Simulation summary

| Formula | Space group | Case | Method | Energy relative to the P3m1 order with 17% unlike pairs [meV/atom] |
|---|---|---|---|---|
| ordered Mg0.5Zn0.5O | P3m1 | P3m1 order with 33% unlike pairs | rigid-ion Morse (force field) | -0.167 |